DFT-r2SCAN gives SrMg₂BiSb (strontium magnesium bismuth antimonide) (Cmcm) (remark: doubtful: the cell and its end members may not have kept one structure) an energy of mixing ΔE_mix (reference states: SrMg₂Bi₂ and SrMg₂Sb₂, both in space group I4/mmm) of 1.218 meV/atom.
r2SCAN+rVV10 predicts that Sr₂Mg₄BiSb₃ (strontium magnesium bismuth antimonide) (Amm2) (remark: doubtful: it includes the strain energy of another functional's geometry) has an energy of mixing ΔE_mix (reference states: SrMg₂Bi₂ and SrMg₂Sb₂, both in space group I4/mmm) of 0.709 meV/atom.